When a vacancy on the Zr sublattice (VZr) in ordered Hf<sub>0.5</sub>Zr<sub>0.5</sub>O<sub>2</sub> (Pc, no. 7) (net magnetization 1 μB (q = -1), 0 μB (q = -2)) is calculated with r2SCAN meta-GGA (remark: the host also self-traps holes; such energies were too low in their lab check), the vertical photoionisation energy for hole release from charge state -1 is 2.52 eV. When an O vacancy near the interface of amorphous HfO2 on amorphous InGaZnO4 (2.7 Å into the amorphous InGaZnO4 from interface 1, at a site bonded to 1 Ga + 1 In + 1 Zn) is calculated with HSE06 hybrid DFT (remark: one site in one model; shallow levels aren't counted; a lower structure may be missing), the lowest-formation-energy charge state across the whole amorphous InGaZnO<sub>4</sub> band gap is 2 e. We ran CCSD(T)//ωB97X-D3(BJ) on gaseous CH2ClBr (name: bromochloromethane) (remark: not checked against measurements) and found that its adiabatic EA (anion relaxes to weakly associated fragments) is 0.91 eV. We ran PBEsol + Boltzmann transport with electron-phonon scattering on NiAs-type PtBi (P6<sub>3</sub>/mmc, no. 194) (remark: the same calculation in r2SCAN missed its lab check) and found that its phonon-limited electrical resistivity along a at 295 K is 9.59 micro-ohm cm, its ρ<sub>c</sub>(295 K), phonon-limited is 14.4 micro-ohm cm, its phonon-limited electrical resistivity at 295 K from the direction-averaged conductivity is 10.8 micro-ohm cm and its carrier mean free path of the electrons at 295 K, as the ρλ product over the electron-phonon resistivity is 8.99 nm.